With r²SCAN, we obtain for Ba2Y2LiAg3 in I4mm (-0.5% uniaxial strain along [001]) a computed electronic band gap of 0.00 eV.
With HSE06, we obtain for RhCuAl in P-3m1 a computed electronic band gap of 0.00 eV.
Calculations on In4N2PAs in I-4 with HSE06 yield a computed electronic band gap of 0.32 eV.
Calculations on MgZn2In2Se6 in P1 with evGW0@r2SCAN yield a computed electronic band gap of 2.26 eV.
Calculations on ZnSiPSb in Cc (-1.5% biaxial strain in the (001) plane) with HSE06 yield a computed electronic band gap of 1.51 eV.
With HSE12s, we obtain for SnGe4Si in Imm2 (at 4.5 GPa) a computed electronic band gap of 0.69 eV.
Calculations on SrAu2Al in R-3m (on the lattice of SrPt2Al) with HSE06 yield a computed electronic band gap of 0.00 eV.
With HSE06, we obtain for PbTa2O6 in P4/mmm (+2.25% uniaxial strain along [001]) a computed electronic band gap of 3.09 eV.
Calculations on Au2AgPdIn2 in C2 with HSE06 yield a computed electronic band gap of 0.00 eV.
Calculations on Mg3Cu3S4Te2 in P3m1 (at 2 GPa) with SCAN yield a computed electronic band gap of 0.00 eV.
Calculations on ordered Ba0.5Sr1.5MgAs2 in Cm with sX-LDA yield a computed electronic band gap of 1.27 eV.
Calculations on ordered Mg0.75Zn0.25O in R-3m (+1.6% uniaxial strain along [1-100]) with PBEsol yield a computed electronic band gap of 3.17 eV.
With HSE06, we obtain for V2Ir3 in Immm (at 12 GPa) a computed electronic band gap of 0.00 eV.
Calculations on Sr2Hf3O8 in C2/m with HSE06 yield a computed electronic band gap of 5.95 eV.
Calculations on ZrO2 in P42/nmc with evGW0@PBEsol yield a computed electronic band gap of 5.95 eV. Experimentally, it has a band gap of 5.8 eV (tetragonal).
With HSE06, we obtain for RbLi2YCl6 in R-3 (at 4 GPa) a computed electronic band gap of 6.61 eV.